Calculations on a surface Hf atom (bonded to 5 O, and to F of the adsorbate; 1.2 Å below the adsorbate-free surface's top heavy atom) beside reacted MoF6 (split into F5MoO (with O from the slab, on Hf) and F (on Hf)) on hydroxylated m-HfO<sub>2</sub>(001) at a bridging OH coverage of 7.6 nm⁻² (coverage 0.95 per nm²) with PBEsol ΔSCF on r2SCAN+rVV10 geometries (remark: its lab check passed, but had no case like this; other products may be lower; less sure for a transition metal in a compound) yield a Hf 4f7/2 CLS relative to the substrate component of 0.61 eV.